(0 0 1) YRu2SiC surface (Cmcm) / r²SCAN+rVV10 / workfunction 3.35 eV
(1 0 0) A15 Nb3Ge surface / r2SCAN meta-GGA / workfunction 3.75 eV
NbRhTe5 (Cmcm), (010) surface / r²SCAN+rVV10 / workfunction 5.07 eV
(0 0 1) ScHf3S6 surface (C2/m) / r²SCAN+rVV10 / workfunction 3.52 eV
(1 1 2) HfCuSiAs surface (P4/nmm) / r2SCAN meta-GGA / workfunction 4.45 eV
(1 1 0) Zr2Cu2Si3 surface (P4/nmm) / r2SCAN meta-GGA / workfunction 4.20 eV
NaLaPb2 (P4/mmm), (211) surface / DFT-LDA / workfunction 3.31 eV
LuScRh2 (Fm-3m), (211) surface / r2SCAN meta-GGA / workfunction 3.33 eV
(1 0 0) Cu5Au4 surface (I4/mmm) / r2SCAN meta-GGA / workfunction 4.72 eV
(1 3 1) Pd2PtCd surface (Cmmm) / r2SCAN meta-GGA / workfunction 4.68 eV
(1 0 1) MgNiIr surface (Imma) / r²SCAN+rVV10 / workfunction 3.35 eV
(1 1 0) Ti4NbSiSb2 surface (I4/mcm) / r2SCAN meta-GGA / workfunction 4.27 eV
(2 2 1) Nb3Ir surface (Pm-3n) / r²SCAN+rVV10 / workfunction 3.93 eV
(1 0 3) DyNi2P2 surface (I4/mmm), spin polarisation off / r2SCAN meta-GGA / workfunction 3.98 eV
Nb6FeRh (Pm-3), (201) surface / r²SCAN+rVV10 / workfunction 4.16 eV
(1 0 -1) Ti2NiSi2 surface (C2/m), spin polarisation off / r2SCAN meta-GGA / workfunction 3.99 eV